Computed values

Compound	System	Functional	Remark	Stable charge with the Fermi level at the VBM of Si [e]	Stable charge with the Fermi level at the CBM of Si [e]
a Si vacancy near the interface of SiO2 on Si(111)	0.7 Å into the Si from interface 2, at a site bonded to 1 O + 3 Si	HISS	one site in one model; shallow levels aren't counted	1	-1